First-principles data

Task: estimate the PBEsol result for rhombohedral Sc4RhAu2Ga (space group No. 166) (6 GPa).
Answer: volume 17.3 Å³/atom

Task: estimate the r²SCAN+D3(BJ) result for trigonal NbZr3Se5Te3 (space group No. 156).
Answer: volume 26.8 Å³/atom

Task: estimate the BEEF-vdW result for tetragonal Y4AuZn (space group No. 123) (biaxially strained by -1.2% in the (001) plane).
Answer: volume 26.4 Å³/atom

Task: estimate the HSE06 result for tetragonal TiW2Al2 (space group No. 127).
Answer: volume 15.3 Å³/atom